First-principles data

[r²SCAN] sodium nickel oxide (NaNiO2) (Pmmn, orthorhombic), (100) surface plane, 5.6 Å film: electron affinity = 4.16 eV
[r²SCAN] RbKAg2Te2 (P-3m1, trigonal), (11-20) surface plane, 11.8 Å film: electron affinity = 2.83 eV
[PBEsol] Tl2ZrF6 (P-3m1, trigonal), (10-10) surface plane, 15.8 Å film: electron affinity = 2.20 eV
[WC] KGaH2 (Cmcm, orthorhombic), (001) surface plane, 18.0 Å film: electron affinity = 2.64 eV
[r²SCAN] K2MgH4 (I4/mmm, tetragonal), (001) surface plane, 6.7 Å film: electron affinity = 0.34 eV
[r²SCAN] ordered GaP0.2Sb0.8 (Imm2, orthorhombic), (100) surface plane, 8.5 Å film: electron affinity = 3.92 eV
[revTPSS] WMoSeTe3, substitutional S on the Te site (S_Te) (site 1 of 3) in a sheet, 1 in 18 (remark: doubtful): electron affinity = 3.97 eV
[r2SCAN+rVV10] CaLaCuTe3 (P21/m, monoclinic), (010) surface plane, 8.6 Å film: electron affinity = 3.21 eV